{"formula": "single gas-phase pair of neutral Ca and Rb atoms", "case": "for the lowest state found, signed by the polarity of the rubidium end", "xc": "scalar-relativistic r2SCAN", "dipole moment with the atoms 3.25 Å apart [D]": 5.54, "dipole moment with the atoms 3.5 Å apart [D]": 2.59, "dipole moment with the atoms 3.75 Å apart [D]": 2.92}
{"formula": "InGaZnO4 (amorphous, low density, 5.24 g/cm³)", "case": "In atom (bonded to 5 O; 3.73 Å from the defect) at interstitial H (charge -1; as H on metal; nearest metals Zn at 1.7 Å, Zn at 1.8 Å, Zn at 3.5 Å, Ga at 3.6 Å and In at 3.7 Å)", "xc": "HSE06 on r2SCAN geometries", "remark": "such values missed their lab check, which had only other elements; a learned potential made the glass; usually not the lowest form at this charge; includes a lasting rearrangement of the glass", "QCC C_Q for In-115 [MHz]": 233}
{"formula": "gaseous IrCl2(NH2)⁻", "case": "doublet, anion of: amidodichloroiridium", "xc": "ωB97X-D3(BJ)", "Ir–Cl distance (center to ligand) [Å]": 2.337, "interatomic distance d(Ir-N) [Å]": 1.861, "∠Cl–Ir–Cl [deg]": 172, "Cl-Ir-N bond angle [deg]": 94}
{"formula": "amorphous Si3N4 with 4.3 NH2 and 4.3 NH per nm²", "case": "dichlorobis(cyclopentadienyl)hafnium adsorbed, 1.16 nm² cell, gas at 10 Pa", "xc": "transition-state theory on r2SCAN+rVV10", "remark": "not checked against measurements; one patch of a glass that a learned potential made; the reference surface relaxed to a lower form; the slab has a lower form", "log10 of the equilibrium fractional coverage of the molecular (non-dissociated) precursor state at 250 °C, ignoring its reactions": -5.5}